DFT results

Q: What does DD-PBE0 on HSE06 geometries give for C on O's site next to interstitial H in bixbyite In2O3 (space group Ia-3) (charge 0, spin 1/2, about C1 symmetry, nucleus: In with 5 O at 2.14 to 2.22 Å and 1 C at 2.40 Å, 2.4 Å from the atom with the most spin) (remark: this charge is never the stable one; the isotropic part lacks core polarization)?
A: The isotropic ¹¹⁵In hyperfine coupling a is -31.5 MHz and the axial ¹¹⁵In hyperfine coupling b (A∥ = a + 2b) is 8.86 MHz.